HSE06 run on RuIn₂BiO₈ in #65 (remark: doubtful: a missing or small moment may come from starting with too little spin, or none) finished: electronic DOS in a window of about ±0.4 eV centered on the Fermi energy = 0.005 states/eV per atom, maximum site-projected spin moment = 0.664 Bohr magnetons